Y$_{4}$InTe$_{3}$ (space group Cmmm), (201) slab | DFT (r2SCAN) | E$_{surf}$: 0.53 J m⁻²
BaIr$_{2}$Si$_{2}$ (space group P2$_{1}$/c), (110) slab | RPBE (remark: on (110), C next to Ba and Ir, H to Ir) | E$_{ads}$(dissociated CH$_{4}$, adjacent fragments, RPBE): 0.30 eV
ZrTi4N (space group C2/c) | hybrid DFT (HSE06) | calculated band gap E$_{g}$: 0.00 eV
orthorhombic LaInO3 (space group Pnma), (121) surface | DFT (r2SCAN) (remark: on (121), next to La and O) | r2SCAN activation energy for dissociation of adsorbed H$_{2}$: 0.35 eV | DFT-r2SCAN transition-state energy for bond cleavage in H$_{2}$: 0.22 eV
HfTa$_{2}$Se$_{6}$ (space group C2/m) | r²SCAN+D4 | V/N: 23.4 A^3/atom
Y$_{2}$O$_{2}$(O$_{2}$) (space group C2/m), (11-1) slab | DFT (r2SCAN) | E$_{surf}$: 0.99 J m⁻²
CuSi (space group Immm), isolated In impurity | DFT (r2SCAN) | ΔH$_{sol}$(In): 0.54 eV | dissolution energy of indium at saturation: 0.61 eV | V(cell with one In solute) − V(pristine cell): 10.1 Å^3
CaAg$_{2}$Bi$_{2}$ (space group Cmcm), (021) slab | DFT (r2SCAN) | vacuum work function: 4.29 eV
L12 Cu$_{3}$Al (space group Pm-3m), interstitial H atom | DFT (r2SCAN) | H–host binding energy for a single guest atom: -0.62 eV | ΔV on adding one H atom: 2.9 Å^3 | change in total magnetic moment of the cell on adding one H atom: 0.00 Bohr magnetons
Ti6Ni7Al16 (space group Fm-3m) | DFT (r2SCAN) | ρ: 4.64 g cm⁻³ | formation energy ΔE$_{cp}$ relative to the most competing phases: -29 meV/atom | cohesion energy: 4.68 eV per atom | D(E$_{F}$): 0.35 per eV per atom
Ca$_{4}$Ga$_{2}$N (space group I4$_{1}$/amd) | DFT (r2SCAN) | total magnetic moment per atom: 0.00 μB per atom
Sr$_{2}$MgTi$_{3}$O$_{9}$ (space group P4/mmm), (001) slab | band alignment (HSE06, as a correction to r²SCAN+rVV10) (remark: a learned potential puts a cut that couldn't be used 0.33 J/m² lower; the crystal distorts in a learned potential) | CBM energy above the H⁺/H₂ level at pH 7 (HSE06): -0.14 eV | HSE06 driving force for water oxidation at pH 7: 2.29 eV | lower of the HER and OER driving forces at pH 7 for the most stable facet (HSE06): -0.14 eV
Hf$_{2}$Si (space group P6$_{3}$/mmc) | DFT (r2SCAN) | heat of formation: -0.49 eV per atom; vs observed: Hf2Si (I4/mcm): formation enthalpy = -190 kJ/mol, or -0.65 eV/atom (298 K)
Cu$_{2}$AlSe$_{2}$S (space group P-3m1), spin polarisation off | hybrid DFT (HSE06) | calculated band gap E$_{g}$: 0.00 eV
BiGeTe3 (space group R-3) | r²SCAN+D4 | ρ: 6.42 g cm⁻³
In$_{2}$GeSe (space group I-42d) | DFT (PBEsol) | modulus of rigidity: 20 GPa | elastic modulus (E): 52 GPa